Calculated properties

ordered W0.4Mo0.6S1.8Se0.2, neutral antisite Se on the S sublattice (site 1 of 9) in a sheet, supercell of 30 atoms
functional: DFT (PBEsol)
calculated widest gap near the Fermi level: 1.800 eV
calculated gap between filled and empty levels: 1.800 eV

TaW4MoN6 [P-6m2]
functional: rMS-RPBEl
density of states within about 0.4 eV of the Fermi level: 0.466 states/eV per atom